Computed values

crystal, symmetry, system, theory, remark, result
MgGe3N4, P212121, -, r²SCAN+rVV10, -, mass density 4.90 g/cm^3; energy above the convex hull of competing phases 116 meV/atom; E_coh per atom 4.52 eV/atom
Mg2BeTeSe2, P3m1, -, r²SCAN+rVV10, -, mass density 3.81 g/cm^3; energy above the convex hull of competing phases 45 meV/atom; E_coh per atom 3.67 eV/atom
monoclinic SrCaVMoO6, "P2_1, monoclinic", "wavelength: 633, thickness: 10", r²SCAN, -, "a* (+ red, − green) 64; colour coordinate b* -1; chroma in the L*a*b* color space 64; fraction of incident solar radiation absorbed by a flat surface 47 %; T_vis (daylight, 10 nm thick film) 98 %; hyperbolic window width ΔE 0.04 eV"
rhombohedral MgAl2As2, "R-3m, rhombohedral", -, r²SCAN, -, atomic volume 21.4 A^3/atom
orthorhombic MgCd3Sb8, "C222, orthorhombic", temperature: 300, r²SCAN+rVV10, -, c-axis κ_lat at 300 K from first-principles Boltzmann transport (r²SCAN) 1.90 W/(m K)
Mn3SbN, P-4m2, "j: 1.2, double counting: fixed, bands: r2scan, kelvin: 600", r²SCAN+DMFT at 600 K with J = 1.2 eV and a fixed double counting, sensitive to the assumed scattering, thermoelectric power factor S²σ of the paramagnetic phase at 600 K from DMFT 0.0 μW/(cm K²)
SnSiO4, I41/amd, "wavelength: 248, thickness: 2000, diameter: 80, bias: 5, gap: HSE06, bands: semilocal", "HSE06, with r²SCAN's spin-orbit correction", -, theoretical photodiode E_g 4.26 eV
cubic LaNiBi, "F-43m, cubic", -, r²SCAN, -, heat of formation -0.76 eV/atom
orthorhombic Gd2AlSbO7 (301) surface, "Imma, orthorhombic", -, r²SCAN, may be polar, surface energy 1.27 J m⁻²
chalcopyrite MgSnAs2, I-42d, -, r²SCAN+rVV10, -, blueshift of the highest-frequency Raman-active mode under 1% linear compression 13.9 cm^-1
trigonal Tl3InSb2Te2Se4, "P-3m1, trigonal", -, r²SCAN, without LO-TO splitting, highest Γ-point phonon frequency 180 cm^-1
orthorhombic K2PdP2, "Cmcm, orthorhombic", -, HSE06, -, theoretical direct band gap 1.88 eV